Simulation summary

1. GeBi2Te4, sheet, under +3% of biaxial strain in its plane: WC (remark: doubtful) vacuum work function 4.89 eV
2. Hg4Mg5ZnS4Te6 (space group Pm): PBEsol mean interatomic distance between zinc and its 4 nearest neighbouring atoms 2.631 angstrom, mean interatomic distance between magnesium and its 4 nearest neighbouring atoms 2.699 angstrom